First-principles data

Compound  Space group  Theory  Remark  Result
La₄PdZn₃ intermetallic  P4/mmm  r2SCAN  metallic, and in good metals electrons carry most of the heat  bulk over shear modulus 2.72; longitudinal sound speed 3.44 km/s; transverse sound speed 1.71 km/s; mean sound speed 1.92 km/s; Debye temperature 193 K; minimum lattice thermal conductivity 0.43 W/(m K)
gold germanide Au₁₂Ge  Im3̄  r2SCAN  -  permittivity at 633 nm (ε1) -10; permittivity at 633 nm (ε2) 15
Ba3B2Se6  C2/m  r²SCAN+rVV10  -  field gradient Vzz (B) 2.17 ×10²¹ V/m²; field gradient's asymmetry (B) 0.27; quadrupole coupling size (B) 2.13 MHz; highest NQR line (B) 1.08 MHz
rubidium actinium bismuth selenide Rb₃AcBi₂Se₆  C2/m  r²SCAN+rVV10  -  mean electron mass 0.73 m_e
francium silver oxide FrAgO  I4/mmm  r²SCAN+rVV10  -  nearest neighbours (Ag–O) 2.05 Å; nearest neighbours (Fr–O) 3.01 Å
Zr₃RhGa₅ intermetallic  P6̄2m  r2SCAN  -  colour CIELAB (L*) 78; colour CIELAB (a*) -3; colour CIELAB (b*) 2; colour CIELAB (C*) 3
yttrium oxysulfate  C2/c  r2SCAN  -  field gradient Vzz (Y) 6.36 ×10²¹ V/m²; field gradient's asymmetry (Y) 0.22; field gradient Vzz (S) 1.12 ×10²¹ V/m²; field gradient's asymmetry (S) 0.24; quadrupole coupling size (S) 1.88 MHz; highest NQR line (S) 0.947 MHz
actinium zirconium fluoride AcZr₂F₁₁  Ibam  r2SCAN  -  volume 16.5 Å³/atom